formula; case; functional; remark; length of the shortest O-H···Cl H-bond, measured from the surface H atom to the acceptor [Å]; largest Δd(Si-Cl) on adsorption [Å]
SiMe3Cl adsorbed on AlN(0001), with OH on three in four of the top Al atoms and H2O on the rest; undissociated, 1.00 molecules/nm²; r²SCAN+rVV10; "the slab has an unscreened polarization field; the surface is metastable, as it has a lower form"; 2.47; 0.020